Computed values

Calculations on LiInTeSe in I212121, No. 24 with r2SCAN+rVV10 yield a band centre from the valence band top (filled shells, Te 5p) of -1.44 eV, an electrons per atom (filled shells, Se 4p) of 4.8 and a band centre from the valence band top (filled shells, Se 4p) of -1.85 eV. Calculations on AgAl5Te8 in P-42m, No. 111 with r2SCAN+rVV10 yield a band centre from the valence band top (filled shells, Te 5p) of -2.97 eV. With r2SCAN+U+rVV10, we obtain for K2CeCuCl8 in P-1, No. 2 a band centre from the valence band top (filled shells, Cu 3d) of -3.19 eV, an electrons per atom (filled shells, Cl 3p) of 5.5 and a band centre from the valence band top (filled shells, Cl 3p) of -1.45 eV. With r2SCAN+rVV10, we obtain for Tl3Sc3PaS8 in R-3m, No. 166 a band centre from the valence band top (filled shells, Pa 5f) of -1.46 eV, an electrons per atom (filled shells, S 3p) of 4.7 and a band centre from the valence band top (filled shells, S 3p) of -3.77 eV.